Computed values

HSE06 ΔSCF on r²SCAN+rVV10 geometries predicts that a surface Zr atom (bonded to 6 O, and to N of the adsorbate; 1.3 Å below the adsorbate-free surface's top heavy atom) beside intact adsorbed SiH(NMe2)3 on hydroxylated (-111) face of monoclinic-phase ZrO2 bearing 4.5 bridging OH groups per square nanometer (surface coverage 0.75 nm⁻²) (remark: its lab check passed, but had no case like this; its calibration, in a metal, may not carry over; a bond of the surface opens; less sure for a transition metal in a compound) has a Zr 3d5/2 BE (vs. E_vac of the adsorbate-free surface, one-point calibration to experiment) of 186.36 eV.